Calculated properties

bixbyite In2O3 [Ia-3], interstitial F, charge -1 / DFT-r2SCAN / Bader charge of In (mean over 3 atoms 2.2 Å from the defect's centre): 1.98 e / Bader charge of In (one atom 2.4 Å from the defect's centre): 1.97 e / Bader charge of O (mean over 3 atoms 2.4 Å from the defect's centre): -1.27 e / Bader charge of O (mean over 3 atoms 2.6 Å from the defect's centre): -1.28 e / Bader charge of O (mean over 3 atoms 3.5 Å from the defect's centre): -1.29 e / Bader charge of In (mean over 2 atoms 3.8 Å from the defect's centre): 1.93 e